First-principles data

At the r2SCAN+rVV10 level, Si on the Al site in AlFeCo2 in Fm-3m (1-in-8 replacement) shows a substitutional energy of -0.47 eV.
According to PET-OMat-S (machine-learned potential), Ni on the Cu site in auricupride (Cu3Au) (1-in-24 replacement) has a substitutional energy of 0.15 eV.